rev-vdW-DF2 gives Al(MeCp) adsorbed on Al/Sc-terminated Al3Sc(111) a shortest Al_ads–Al_surf distance of 2.69 Å, a largest Al-C bond length inside the adsorbate of 2.29 Å and a maximum C-C bond length within the adsorbate of 1.50 Å.

rev-vdW-DF2 predicts that surface-bound Al(CH$_3$)$_2$Cl$_2$ on aluminum-terminated θ-CuAl$_2$(001) (remark: some starts fell apart, so it may be short-lived) has a shortest Al_ads–Al_surf distance of 2.86 Å, a shortest Cl–Al bond length between adsorbate and surface of 2.26 Å, a r(Al–C) within the adsorbate of 1.99 Å and a r(Al–Cl) within the adsorbate of 2.58 Å.